Computed values

Q: What does r²SCAN give for a Zn atom (bonded to 4 O and 1 H; to 5 O without the defect; 1.99 Å from the defect) at an O vacancy holding two H (charge +2; as one H on metal and a hydroxyl; the missing O was bonded to 1 In and 3 Zn; nearest metals Zn at 1.7 Å, In at 1.9 Å, Zn at 2.2 Å, Zn at 2.7 Å and In at 3.3 Å) in amorphous In-Zn oxide (In:Zn = 1:2) (remark: not checked against measurements; a learned potential made the glass; without the cell's charged background, about 0.2 eV higher per unit of positive charge; with the core hole its sign may differ)?
A: The initial-state Zn 1s core-level binding energy shift relative to the Zn average in the defect-free film is 0.58 eV and the initial-state ΔBE(Zn 1s) vs. the same atom without the defect is 0.42 eV.

Q: What does r²SCAN give for a Zn atom (bonded to 2 O and 1 H; to 3 O without the defect; 1.48 Å from the defect) at an O vacancy holding one H (charge -1; as H on metal; the missing O was bonded to 1 Ga and 3 Zn; nearest metals Zn at 1.5 Å, Ga at 1.7 Å, Zn at 2.0 Å, Zn at 2.3 Å and Ga at 3.5 Å) in a-In–Ga–Zn–O with cation ratio In:Ga:Zn = 1:3:6 (remark: not checked against measurements; a learned potential made the glass; metals trap two of the electrons, and in HSE06 such forms are almost never as stable as charge +1; without the cell's charged background, about 0.2 eV higher per unit of positive charge; with the core hole its sign may differ)?
A: The initial-state Zn 1s core-level binding energy shift relative to the Zn average in the defect-free film is 0.84 eV and the initial-state ΔBE(Zn 1s) vs. the same atom without the defect is 0.18 eV.

Task: estimate the r²SCAN result for a Zn atom (bonded to 4 O; to 5 O without the defect; 2.47 Å from the defect) at interstitial H (charge -1; as a hydroxyl; nearest metals Zn at 2.3 Å, Zn at 2.3 Å, Zn at 2.5 Å, Zn at 2.5 Å and In at 2.6 Å) in In-Zn-O in the amorphous phase (In:Zn at. ratio 1:5) (remark: not checked against measurements; a learned potential made the glass; it may ionize in a larger cell; metals trap two of the electrons, and in HSE06 such forms are almost never as stable as charge +1; without the cell's charged background, about 0.2 eV higher per unit of positive charge; with the core hole its sign may differ).
Answer: initial-state Zn 1s core-level binding energy shift relative to the Zn average in the defect-free film 0.16 eV and initial-state ΔBE(Zn 1s) vs. the same atom without the defect 0.10 eV

Task: estimate the r²SCAN result for a Zn atom (bonded to 4 O; 3.13 Å from the defect) at interstitial H (charge +1; as a hydroxyl; nearest metals Ga at 2.4 Å, Ga at 2.4 Å, Ga at 2.6 Å, Ga at 2.9 Å and Ga at 2.9 Å) in Ga-Zn-O in the amorphous phase (Ga:Zn at. ratio 2:1) (remark: not checked against measurements; a learned potential made the glass; includes a lasting rearrangement of the glass; without the cell's charged background, about 0.2 eV higher per unit of positive charge; with the core hole its sign may differ).
Answer: initial-state Zn 1s core-level binding energy shift relative to the Zn average in the defect-free film 0.23 eV and initial-state ΔBE(Zn 1s) vs. the same atom without the defect 0.17 eV

Q: What does r²SCAN give for a Zn atom (neighbours O at 1.96, 1.97 and 2.01 Å; H at 1.66 Å; nearest metal Zn at 2.75 Å; 1.66 Å from the defect) at an O vacancy holding one H (charge -1; as H on metal; the missing O was bonded to 2 In and 2 Zn; nearest metals Zn at 1.7 Å, Zn at 2.0 Å, In at 2.3 Å, In at 2.4 Å and Ga at 3.5 Å) in a-In–Ga–Zn–O with cation ratio In:Ga:Zn = 5:1:3 (remark: not checked against measurements; a learned potential made the glass; it may ionize in a larger cell; metals trap two of the electrons, and in HSE06 such forms are almost never as stable as charge +1; without the cell's charged background, about 0.2 eV higher per unit of positive charge; with the core hole its sign may differ)?
A: The initial-state Zn 1s core-level binding energy shift relative to the Zn average in the defect-free film is 1.22 eV and the initial-state ΔBE(Zn 1s) vs. the same atom without the defect is 0.95 eV.

Task: estimate the r²SCAN result for a Zn atom (bonded to 4 O; 3.76 Å from the defect) at an O vacancy (charge +2; the missing O was bonded to 2 Ga and 1 Zn; nearest metals Ga at 2.0 Å, Zn at 2.2 Å, Ga at 2.2 Å, Ga at 2.9 Å and Ga at 2.9 Å) in a-In–Ga–Zn–O with cation ratio In:Ga:Zn = 1:3:2 (remark: not checked against measurements; a learned potential made the glass; without the cell's charged background, about 0.2 eV higher per unit of positive charge; with the core hole its sign may differ).
Answer: initial-state Zn 1s core-level binding energy shift relative to the Zn average in the defect-free film 0.49 eV and initial-state ΔBE(Zn 1s) vs. the same atom without the defect 0.23 eV

Q: What does r²SCAN give for a Zn atom (bonded to 4 O; to 5 O without the defect; 2.00 Å from the defect) at an O vacancy holding one H (charge -1; as H on metal; the missing O was bonded to 1 In and 3 Zn; nearest metals In at 1.6 Å, Zn at 2.0 Å, Zn at 2.0 Å, Zn at 2.2 Å and Zn at 3.1 Å) in amorphous In-Ga-Zn oxide (In:Ga:Zn = 2:1:3) (remark: not checked against measurements; a learned potential made the glass; it may ionize in a larger cell; metals trap two of the electrons, and in HSE06 such forms are almost never as stable as charge +1; without the cell's charged background, about 0.2 eV higher per unit of positive charge; with the core hole its sign may differ)?
A: The initial-state Zn 1s core-level binding energy shift relative to the Zn average in the defect-free film is 0.57 eV and the initial-state ΔBE(Zn 1s) vs. the same atom without the defect is 0.61 eV.

Task: estimate the r²SCAN result for a Zn atom (bonded to 4 O; 2.60 Å from the defect) at two interstitial H from a split H2 (charge 0; as one H on metal and a hydroxyl; the metals nearest to either H are Zn at 1.6 Å, Zn at 1.7 Å, In at 2.6 Å, Zn at 2.6 Å and In at 2.6 Å) in In-Zn-O in the amorphous phase (In:Zn at. ratio 2:1) (remark: not checked against measurements; a learned potential made the glass; with the core hole its sign may differ).
Answer: initial-state Zn 1s core-level binding energy shift relative to the Zn average in the defect-free film -0.05 eV and initial-state ΔBE(Zn 1s) vs. the same atom without the defect -0.08 eV

Q: What does r²SCAN give for a Zn atom (bonded to 4 O; 2.91 Å from the defect) (the higher in shift of 2 such) at an O vacancy with one H 3.6 Å away (charge -1; as H on metal; the missing O was bonded to 2 In and 1 Zn; the metals nearest to the vacant site are Zn at 1.4 Å, Ga at 1.5 Å, In at 2.4 Å, Zn at 2.9 Å and Zn at 3.5 Å) in a-InGaZnO4 cooled at a rate of 3 × 10¹² K/s (remark: not checked against measurements; a learned potential made the glass; metals trap two of the electrons, and in HSE06 such forms are almost never as stable as charge +1; without the cell's charged background, about 0.2 eV higher per unit of positive charge; with the core hole its sign may differ)?
A: The initial-state Zn 1s core-level binding energy shift relative to the Zn average in the defect-free film is 0.40 eV and the initial-state ΔBE(Zn 1s) vs. the same atom without the defect is 0.26 eV.

Task: estimate the r²SCAN result for a Zn atom (bonded to 4 O; 3.73 Å from the defect) at interstitial H (charge +1; as a hydroxyl; nearest metals Zn at 2.3 Å, Zn at 2.3 Å, Zn at 2.5 Å, Zn at 2.6 Å and Zn at 2.6 Å) in Ga-Zn-O in the amorphous phase (Ga:Zn at. ratio 1:5) (remark: not checked against measurements; a learned potential made the glass; without the cell's charged background, about 0.2 eV higher per unit of positive charge; with the core hole its sign may differ).
Answer: initial-state Zn 1s core-level binding energy shift relative to the Zn average in the defect-free film 0.07 eV and initial-state ΔBE(Zn 1s) vs. the same atom without the defect 0.40 eV

Q: What does r²SCAN give for a Zn atom (bonded to 4 O; 3.37 Å from the defect) at an O vacancy (charge 0; the missing O was bonded to 3 Zn; nearest metals Zn at 1.6 Å, Zn at 1.7 Å, Zn at 2.1 Å, Zn at 3.0 Å and Zn at 3.0 Å) in a-In–Ga–Zn–O with cation ratio In:Ga:Zn = 1:1:4 (remark: not checked against measurements; a learned potential made the glass; with the core hole its sign may differ)?
A: The initial-state Zn 1s core-level binding energy shift relative to the Zn average in the defect-free film is -0.05 eV and the initial-state ΔBE(Zn 1s) vs. the same atom without the defect is 0.08 eV.

Q: What does r²SCAN give for a Zn atom (bonded to 4 O; 3.19 Å from the defect) at interstitial H (charge -1; as H on metal; nearest metals In at 1.8 Å, In at 1.9 Å, Ga at 2.9 Å, Ga at 3.0 Å and Ga at 3.1 Å) in amorphous In-Ga-Zn oxide (In:Ga:Zn = 3:2:1) (remark: not checked against measurements; a learned potential made the glass; usually not the lowest form at this charge; includes a lasting rearrangement of the glass; without the cell's charged background, about 0.2 eV higher per unit of positive charge; with the core hole its sign may differ)?
A: The initial-state Zn 1s core-level binding energy shift relative to the Zn average in the defect-free film is -0.03 eV and the initial-state ΔBE(Zn 1s) vs. the same atom without the defect is -0.13 eV.